parallel bilayer WS₂ on the sliding pathway with initial state AbA BcB and final state AbA CaC, vertical pressure P_z = 4 GPa, site labels in bottom-up order, uppercase anions / r2SCAN+rVV10 (remark: not checked against measurements) / shear-type domain boundary energy (Frenkel-Kontorova) 1.509 eV/nm / Frenkel-Kontorova tensile soliton energy 2.419 eV/nm / tensile domain-wall width w from the Frenkel-Kontorova (FK) model 4.57 nm
sulfur–rhenium neutral-atom pair in isolation, lowest state identified, atoms colliding head-on, vs. initial relative kinetic energy / scalar-relativistic CCSD(T) (remark: not checked against measurements; lacks spin-orbit coupling, which matters here) / apsis of the collision at 1 eV 1.669 angstrom / apsis of the collision at 3 eV 1.611 angstrom / apsis of the collision at 10 eV 1.480 angstrom / apsis of the collision at 30 eV 1.298 angstrom / apsis of the collision at 100 eV 1.049 angstrom
MoS₂ (monolayer), one impact of a neutral 15 eV Ar atom, incidence: normal, aim offset: 0.1 Å from center of widest top-layer gap, impact parameters: 1.73 Å (S, top) and 1.87 Å (S, top), slab: 0 K, depth origin: highest host atom (negative = above) / r2SCAN molecular dynamics (remark: one trajectory, not a mean) / potential energy gained by the system at time 1.3 fs -0.02 eV / potential energy gained by the system at time 8.9 fs 0.14 eV / potential energy gained by the system at time 16.7 fs 1.13 eV / potential energy gained by the system at time 25 fs 4.43 eV / potential energy gained by the system at time 33.2 fs 8.49 eV / potential energy gained by the system at time 39 fs 10.12 eV
silicon nitride (space group #176), β-Si₃N₄ structure, (011̄0)[0001] shear, other stress components relaxed / r2SCAN meta-GGA / G (small strain) 110 GPa
H-terminated Si(001)-(2×1) with rebonded SB steps, reaction BH3(g) + H* → BH2* + H2(g) (exchange with a surface group; the two bonds swap partners) at a surface Si atom that is rebonded to a step, 4.73 nm² surface cell / r2SCAN+rVV10 (remark: not checked against measurements; other bonds change too) / E(separated products) − E(separated reactants) -0.75 eV / E(adsorbed products) − E(separated reactants), before desorption -0.79 eV / ΔE_des of the gaseous product 0.04 eV
hcp-Ru STGB (101̄1)[12̄10] with Ta solute, one solute per 0.66 nm² of GB, occupying the Ru site that is most compressed / r2SCAN meta-GGA (remark: this method missed its lab check) / segregation energy ΔE_seg from a bulk Ru substitutional site (negative if bound) 0.20 eV
reactant complex of the gas-phase ligand exchange Ir(Me-amd)(CO)2 + BH3 → IrH(CO)2 + BH2N(C(CH3)(NCH3))(CH3), singlet; Me-amd: N,N'-dimethylacetamidinate / PW6B95-D3(BJ)//ωB97X-D3(BJ) (remark: not checked against measurements) / H_rel (298 K, separated reactants as zero) -104.6 kJ mol⁻¹
zero-bias MIM junction of FE Hf₀.₅Zr₀.₅O₂(111) (Pca2_1) with Ru(0001) on both sides, 6 cation planes thick, ordered alloy, hcp Ru strained to fit the film, abrupt single-domain model, polarization counted from cubic fluorite, with W in place of all the outermost cations and 1 O added for each outermost cation at its top interface, polarized toward the top interface / PBEsol on r2SCAN+rVV10 geometries (remark: not checked against measurements; the film became distorted at an interface) / n-type Schottky barrier shift at the top interface with respect to the stoichiometric case -0.54 eV
gaseous TiCl(OH)2, name: chlorodihydroxotitanium / ωB97M-V//ωB97X-D3(BJ) (remark: not checked against measurements; a ground state's spin is unsure) / EA_adiab 0.67 eV / vertical photodetachment energy of the anion 1.25 eV
the reaction MoO(OH)* → MoO2* + H* on Mo(321) / harmonic transition-state theory on r2SCAN+rVV10//rev-vdW-DF2 (remark: the same calculation in rev-vdW-DF2 missed its lab check on barriers) / log10 of the forward rate constant in s⁻¹ at 200 °C 9.8 / log10 of the forward rate constant in s⁻¹ at 300 °C 10.4 / log10 of the forward rate constant in s⁻¹ at 400 °C 10.7 / log₁₀(k_−1/s⁻¹), reverse step, per site with θ = 1 for each reacting adsorbate, T = 300 °C -3.2
α-quartz SiO2 (space group P3221), Mg on Si's site, charge -1, spin 1/2, about C1 symmetry, nucleus: Si with 4 O at 1.60 to 1.62 Å, 3.5 Å from the atom with the most spin / HSE06 hybrid DFT (remark: HSE06, which gave the structure, may spread the hole too far) / atomic spin population (Voronoi partitioning) 0.000 electrons
AlCl₃/amorphous InGaZnO₄ adsorption system with a bare substrate, coverage 0.86 × 10¹⁴ cm⁻², molecular state / RPBE-D3//r2SCAN+rVV10 (remark: not checked against measurements; one small patch, and a learned potential made the glass) / ΔE_ads relative to ½ Al₂Cl₆(g) -2.47 eV
Be-Sn co-doped wurtzite GaN with 4.17% Be and 4.17% Sn on the cation sites, zero pressure, one Ga₄₄Be₂Sn₂N₄₈ SQS / r2SCAN+rVV10 / mean BEC of Ga perpendicular to c 2.63 e / mean BEC of Ga along c 2.77 e / mean BEC of Be perpendicular to c 1.88 e / mean BEC of Be along c 1.92 e / mean BEC of Sn perpendicular to c 3.23 e / mean BEC of Sn along c 3.39 e
substitutional fluorine impurity (F_O) in amorphous In-Ga-Zn-O of composition In:Ga:Zn = 5:1:6, oxygen site, original nearest neighbors: Ga 1.82 Å, In 2.15 Å, In 2.16 Å / DD-PBE0 (remark: a learned potential made the glass; not checked against measurements; one site in one model; may include the glass's own relaxation) / (−1/+1) CTL below the CBM -1.07 eV
RuCp2 adsorbate on the bare Al(111) surface, coverage 0.91 × 10¹⁴ cm⁻², molecular state / r2SCAN+rVV10 (remark: this method missed its lab check) / energy of adsorption, negative when adsorption is favorable -0.52 eV
CaF2-type cobalt disilicide, vacancy on the Co sublattice complexed with substitutional Ti on the Co site, lowest-energy state along the hop path / DFT (PBEsol) (remark: not checked against measurements) / defect relaxation volume 3.8 Å3
Ir(acac)3 adsorbed on Ir(111) precovered with 11.2 Al per nm², 1.61 nm² cell, acac: acetylacetonate / r2SCAN+rVV10//rev-vdW-DF2 (remark: the same calculation in rev-vdW-DF2 missed its lab check on clean surfaces; the search may have missed a lower arrangement of the layer) / E_ad (negative = bound) -0.70 eV
aluminum nitride (space group #186), brittle cleavage on a (101̄0) plane containing an interstitial hydrogen layer, wurtzite, 6.47 H atoms/nm² (1 per primitive surface cell), charge-neutral supercell, cleaved across an interlayer spacing of 1.79 Å, both faces terminated by Al and N / r2SCAN meta-GGA (remark: on a k-mesh that may miss the band edges) / calculated E_g with the two halves rigidly pulled apart by 0.25 Å 1.07 eV / calculated E_g with the two halves rigidly pulled apart by 0.45 Å 0.95 eV / calculated E_g with the two halves rigidly pulled apart by 0.65 Å 0.84 eV / calculated E_g with the two halves rigidly pulled apart by 0.9 Å 0.74 eV / calculated E_g with the two halves rigidly pulled apart by 1.4 Å 0.71 eV / calculated E_g with the two halves rigidly pulled apart by 2.2 Å 0.81 eV
zincblende Si₀.₅Ge₀.₅, substitutional Y on the Si site, alloy with ordered site occupancy, spin-only moment 1 μ_B at charge state 0, 0 μ_B at charge state -1 / r2SCAN meta-GGA (remark: other motions may carry the capture; such barriers missed their lab check, and real ones can be far lower) / non-radiative electron-capture barrier by Marcus theory, starting from charge state 0 0.22 eV
monoclinic HfO2 (space group P21/c), Rh on Hf's site, net spin 2 μB at charge +1 and 1 μB at charge 0 / DD-r2SCAN (remark: the spin is unsure) / (0/+1) CTL above the VBM 1.25 eV / (0/+1) CTL below the CBM 5.33 eV
surface reaction CHCHC(CHC)CHC(ads) + O(ads) → CCHC(CHC)CHC(ads) + OH(ads) on Ni(111) / rev-vdW-DF2 / transition-state C–H bond length for the bond being broken 1.44 angstrom / H–O distance in the transition state, forming bond 1.25 angstrom / absolute value of the transition-state imaginary frequency, frozen slab 1630 1/cm / net Bader charge of the adsorbate at the transition state -1.96 e / ZPE correction to E_a,fwd -0.15 eV
bare NiSi(010), in the setting Pnma, whose b is the shortest axis, intact adsorbed O2, coverage 0.89 per nm² / r2SCAN on r2SCAN+rVV10 geometries (remark: the thin slab distorts; the surface is metastable, as it has a lower form; at best metastable, as a reacted form is lower) / work function (WF) of the surface with the adsorbed species 5.21 eV
SiHCl₃ + H₂O₂ → SiHCl₂OOH + HCl (gas-phase protonolysis) / PW6B95-D3(BJ)//ωB97X-D3(BJ) (remark: the same calculation in ωB97M-V missed its lab check on activation energies) / ΔH‡(298 K) relative to separated reactants on the singlet surface 79.9 kJ mol⁻¹
gas-phase reaction SiMe3(NHMe) → SiHMe3 + HN=CH2 / ωB97M(2)//PBE0-D3(BJ) (remark: not checked against measurements) / ΔrH(298 K) 162.7 kJ mol⁻¹
Mg on Ga's site with added H near the interface of amorphous Al2O3 on amorphous InGaZnO4, 2.3 Å into the amorphous InGaZnO4 from interface 1 / HSE06 hybrid DFT (remark: one site in one model; a metastable level; includes a wider rearrangement of the stack; this method missed its lab check) / E_t − E_v (+2/+1), a-InGaZnO₄ 1.92 eV / E_t − E_v (+1/0), a-InGaZnO₄ 0.65 eV
added K atom in a-Nb₂O₅, total charge +1, sample mean over the set of cells / r2SCAN+rVV10 on r2SCAN geometries (remark: not checked against measurements; a learned potential made the glass) / effective migration barrier over 10 Å, measured from the lowest site 2.43 eV
bare cubic TaN(100), distorted, surface Ta atom (bonded to 4 N, and to O of the adsorbate; level with the adsorbate-free surface's top heavy atom) beside reacted O3 (split into 3 × O (on Ta)), coverage 0.65 per nm² / r2SCAN on r2SCAN+rVV10 geometries (remark: the thin slab distorts; the surface is metastable, as it has a lower form; other products may be lower) / ground-state Bader charge of Ta 2.37 e / net Bader charge of the core-ionized tantalum atom, core-hole charge included 2.05 e
one Mo atom on free-standing monolayer 1H-MoS2 with one S vacancy in the upper face, where it lands from above, in a periodic sheet of 80 atoms / HSE06+rVV10 on r2SCAN+rVV10 geometries / HOMO energy relative to the vacuum level on the atom's side -5.99 eV / E_LUMO vs. vacuum level on the side with the atom -4.42 eV
TiN(001)/monoclinic HfO₂(010)/TiN(001) capacitor with excess oxygen (7.5 atoms/nm²), Ti atom (bonded to 3 O at 1.83 to 1.98 Å and 2 N at 2.05 to 2.08 Å; 0.8 Å outside the electrode's outer plane) in a stack / r2SCAN meta-GGA (remark: one small model of the interface) / ground-state Bader charge of Ti 2.19 e
bixbyite In2O3 (space group Ia-3), Na on In's site, charge -1, spin 1/2, on the In site with 6 O at a mean 2.18 Å, about C1 symmetry, nucleus: In with 6 O at 2.08 to 2.40 Å, 2.4 Å from the atom with the most spin / DD-PBE0 on HSE06 geometries (remark: this charge is never the stable one; the isotropic part lacks core polarization) / indium-115 isotropic HFC constant -214 MHz / b(¹¹⁵In) (A∥ = a + 2b) 2.96 MHz
amorphous Al₂SiO₅ network, one Ar atom, at rest in the deepest energy well of a single cell, centered 2.91 Å from the closest atom of the undisturbed matrix, with a closest contact of 3.00 Å between Ar and O / r2SCAN+rVV10 (remark: a learned potential made the glass; bonds of the glass change) / rigid-host harmonic ω_max of the guest 110 1/cm / ω_harm of the guest (2nd highest mode, fixed host) 70 1/cm / harmonic vibrational frequency of the guest's 3rd highest mode with the glass atoms frozen 60 1/cm
gas-phase dissociative ionization e⁻ + 1-C4H8 → CH2CHCH2CH2⁺ (rearranged) + H + 2 e⁻, parent molecule: 1-butene / B2GP-PLYP-D3(BJ)//ωB97X-D3(BJ) (remark: this method's mean absolute error is over its lab check's limit) / reaction threshold energy from thermochemistry at 0 K 10.78 eV